Simulation summary

With r2SCAN+rVV10, we obtain for TlHoS2 (R-3m) an enthalpy of formation of -1.74 eV/atom.
With r2SCAN meta-GGA, we obtain for the (110) surface of Sr2BN2F (Pnma) a surface energy σ of 0.76 J/m2.
Calculations on a neutral N vacancy in GaHf3N2 (P63/mmc) with r2SCAN meta-GGA yield a M_tot(with vacancy) − M_tot(pristine) of 0.00 μ_B.
Calculations on the Zr8C5(01-12) surface (R-3m) with r2SCAN meta-GGA yield a surface energy σ of 1.83 J/m2.
Calculations on CaBi2Te4 (R-3m) with vdW-DF-cx yield a net magnetic moment μ of 0.00 μB/atom.
Calculations on the Ni_i defect in TlTb5Te4 (I4/m) with r2SCAN+rVV10 (remark: 4f moments left out) yield a binding energy for single-Ni insertion of -0.34 eV, a change in cell volume induced by one extra nickel atom of 6.8 Å3 and a total magnetic moment of the cell with one extra Ni atom relative to the pristine cell of 0.00 μ_B.
Calculations on NdScSn (I4/mmm) with r2SCAN meta-GGA yield a bulk modulus B of 64 GPa.
With r2SCAN meta-GGA, we obtain for Pb7MnSn8Te16 (Cm) an enthalpy of formation of -0.37 eV/atom.